DFT results

isolated slab with 6 metal-atom layers built from bulk ferroelectric Pca21 Hf0.5Zr0.5O2 in the (111) orientation, polar axis c, Hf and Zr in alternate planes, 1×2 cell, with 2 × (OH⁻ added on the positive face and H⁺ added on the negative face), doped with 2 Y for Hf and 1 O vacancy per 91 Å² cell, dopants in the outermost cation layer at the polarization's positive face by PBEsol on r2SCAN+rVV10 geometries (remark: not checked against measurements; includes a lasting rearrangement of the host; sensitive to the arrangement of H) -> change on doping in the vacuum-level step (polarization's positive face minus polarization's negative face) -0.23 eV